Compound & Space group & System & Method & Remark & Result \\
\hline
FeSi-type manganese silicide & - & (001) slab, 9.0 Å slab & PBE & - & density of states within about 0.2 eV of the Fermi level 0.547 states/eV per atom; spin polarisation near the Fermi level -37.22 %; largest spin moment on one atom 2.730 μB \\
titanium diantimonide (TiSb$_2$) & - & slab cut parallel to the (101) plane, ca. 11 Å thick & PBE & - & density of states within about 0.2 eV of the Fermi level 0.609 states/eV per atom \\
PtCu3 & Pmmm & (110) surface, 6.5 Å film & PBE & doubtful & density of states within about 0.2 eV of the Fermi level 0.386 states/eV per atom \\
HfTa2C3 & I4/mmm & - & PBEsol & - & density of states within about 0.2 eV of the Fermi level 0.287 states/eV per atom \\
vanadium tin selenide (VSnSe$_4$) & P2/m & - & r2SCAN+D3(BJ) & - & density of states within about 0.2 eV of the Fermi level 0.532 states/eV per atom; spin polarisation near the Fermi level 62.26 %; largest spin moment on one atom 1.468 μB \\
MnP-type NiSi & Pnma & (001) surface, 11.2 Å film & optB88-vdW & - & density of states within about 0.2 eV of the Fermi level 0.404 states/eV per atom \\
Cu2 I1 N2 Sc1 & P$\bar{6}$m2 & - & PBEsol & - & density of states within about 0.2 eV of the Fermi level 0.772 states/eV per atom; shear modulus (Hill average) 43.97 GPa; Young's modulus (Hill average) 116.5 GPa; elastic constant C11 196.2 GPa; elastic constant C12 95.32 GPa; elastic constant C13 60.22 GPa \\
Na6 Si1 Te1 & P$\bar{6}$m2 & (11$\bar{2}$0) slab, 13.3 Å slab & LDA & - & density of states within about 0.2 eV of the Fermi level 0.315 states/eV per atom \\
lanthanum copper silicide (LaCu$_2$Si$_2$) & I4/mmm & - & PBEsol & - & density of states within about 0.2 eV of the Fermi level 0.279 states/eV per atom \\
beryllium cobalt gallium germanide (Be$_2$Co$_4$GaGe) & R$\bar{3}$m & (11$\bar{2}$0) slab, 5.8 Å slab & PBE & - & density of states within about 0.2 eV of the Fermi level 0.888 states/eV per atom \\
L10 NiFe & - & (110) slab, 7.0 Å slab & PBEsol & - & density of states within about 0.2 eV of the Fermi level 1.027 states/eV per atom; spin polarisation near the Fermi level -71.14 %; largest spin moment on one atom 2.891 μB \\
gold (Au) & Fm$\bar{3}$m & - & WC & - & density of states within about 0.2 eV of the Fermi level 0.298 states/eV per atom; mean Fermi velocity 13.05 10⁵ m/s \\
palladium nickel silicide (PdNiSi$_2$) & Pmc2$_1$ & (010) slab, 17.5 Å slab & PBEsol & - & density of states within about 0.2 eV of the Fermi level 0.412 states/eV per atom \\
NiAl3 & C2/m & (010) surface, 6.9 Å film & PBE & - & density of states within about 0.2 eV of the Fermi level 0.480 states/eV per atom \\
CuIn$_4$ intermetallic & Ccce & (110) slab, 10.9 Å slab & PBEsol & - & density of states within about 0.2 eV of the Fermi level 0.387 states/eV per atom \\
Au2Cu & P-3m1 & (0001) surface, 6.7 Å film & LDA & doubtful & density of states within about 0.2 eV of the Fermi level 0.318 states/eV per atom \\